DFT results

r2SCAN predicts that interstitial F in amorphous In-Ga-Zn oxide (In:Ga:Zn = 5:1:6) (at a site where it rests at charge -1 as a fluoride ion, with F bonded to Zn at 1.99 Å, In at 2.06 Å, Fermi level at the conduction band minimum, against ½F2) (remark: a learned potential made the glass; not checked against measurements; one site in one model) has an E^f (q = -1) of -2.88 eV.
r²SCAN+rVV10 gives the reaction Si-O + NH3 → Si-NH2 + H-O of one molecule with one Si-O bond in amorphous Si2N2O (at one 1.61 Å bond picked as typical, with the attacked Si bonded to 3 O and 1 N, and the leaving O to 2 Si at an angle of 122° to the bond, with the molecule beside it, before it reacts) (remark: a learned potential made the glass; other bonds change too) a Si···O separation of the attacked centre and the leaving atom of 1.60 angstrom, a distance from the molecule-derived N to the attacked Si site of 2.92 angstrom, a r(N_mol···H_transferred) of 1.03 angstrom and a distance between the leaving O and the transferred H of 2.61 angstrom.